Computed values

crystal & space group & theory & result \\
\hline
SnAl$_{2}$CdP$_{4}$ & #121 & r2SCAN & net magnetization 0.00 μB/atom \\
VAgRb$_{2}$Se$_{4}$ & #70 & r2SCAN+rVV10 & total (electronic + ionic) dielectric constant 7.5 \\
B20 GaPd & - & r2SCAN & average C$_{abs}$/V of a small sphere in water (λ = 700–1350 nm) 6.1 μm² per μm³; average C$_{abs}$/V of a small sphere in water (λ = 400–700 nm) 14.5 μm² per μm³ \\
AgNaAs$_{2}$Te$_{4}$ & #12 & r2SCAN+rVV10 & formation energy per atom -0.21 eV atom⁻¹ \\
Sn$_{3}$Hg$_{2}$S$_{8}$ & #166 & r2SCAN+rVV10 & formation energy per atom -0.39 eV atom⁻¹ \\
Tl3Sb & R-3c & linear response in PBEsol & electron-phonon coupling constant λ 0.95 \\
Na3LuSi2O6(OH)2 & C2/c & r2SCAN & atomic volume 11.6 Å³/atom \\
Ta$_{3}$MgH$_{4}$ & #12 & r2SCAN & net magnetization 0.00 μB/atom \\
ZrGeTe & P4/nmm & r2SCAN+D4 & spectral bandwidth of optical hyperbolicity 0.18 eV; CIELAB chroma 3; L* 70; colour coordinate a* -2; CIE b* -3; lowest plasma energy ħω_p over all polarisations 1.32 eV \\
Li$_{2}$SiS$_{3}$ & #44 & r2SCAN & reflectivity at 58.4 nm (TDDFT) 7.9 %; reflectivity at 30.4 nm (TDDFT) 0.17 %; TD-DFT optical penetration depth δ$_{p}$ at λ = 58.4 nm 22.4 nm; TD-DFT optical penetration depth δ$_{p}$ at λ = 30.4 nm 405.8 nm; optical penetration depth at 30.4 nm divided by that at 58.4 nm 18.1 \\
Be$_{3}$Cu & #139 & r2SCAN & ω$_{ln}$ 34.5 meV; London magnetic penetration depth of the defect-free crystal from r2SCAN 28 nm; clean-limit coherence length (r2SCAN) 4760 nm; λ⟨ω²⟩ (r2SCAN) 792 meV² \\
VSiB & #63 & PBEsol & line resistivity at 8 nm linewidth and 300 K (square cross-section) 22.5 μΩ·cm \\